Q: What does HSE06-D3//r²SCAN+rVV10 give for 3-hexyne adsorbed on amorphous Si2N2O with 1.7 NH2, 3.4 OH and 3.4 NH per nm² (adsorbed without dissociation, 0.85/nm²) (remark: not checked against measurements; one small patch, and a learned potential made the glass; the surface is metastable, as it has a lower form)?
A: The E_slab+ads − E_slab − E_ads,free is -0.79 eV.

Task: estimate the ωB97X-D3(BJ) result for the gas-phase transition structure for abstraction by H from IrF6, forming IrF5 and HF (triplet pathway) (remark: spin-contaminated).
Answer: r(Ir–F) for the bond being broken 1.84 angstrom, Mayer bond order (MBO) of the Ir–F bond being broken 0.93, r(H–F) for the bond being formed 2.24 angstrom and MBO(H···F) for the bond being formed 0.03

Q: What does RPBE-D3//r²SCAN+rVV10 give for CoCp2 adsorbed on hydroxylated rutile SnO2(110), with 4.7 terminal OH and 4.7 bridging OH per nm² (coverage 0.78 per nm², intact) (remark: not checked against measurements; a self-trapped state could be lower; the gap nearly closes, so it's sensitive to the cell and method; depends on the slab's thickness)?
A: The E_slab+ads − E_slab − E_ads,free is -1.57 eV.

Task: estimate the r2SCAN meta-GGA result for gallium(III) nitride (space group P63mc) (wurtzite phase, sheared on the (0001) plane in the [1-100] direction under 4 GPa constant confining pressure, remaining stresses relaxed, stress and strain measured from the hydrostatically compressed state).
Answer: volumetric strain at a shear strain of 1.4% 0.0 %, volumetric strain at a shear strain of 3.5% 0.0 %, volumetric strain at a shear strain of 7% -0.1 %, volumetric strain at a shear strain of 10.5% -0.3 %, volumetric strain at a shear strain of 14% -0.5 % and volumetric strain at a shear strain of 17.5% -0.8 %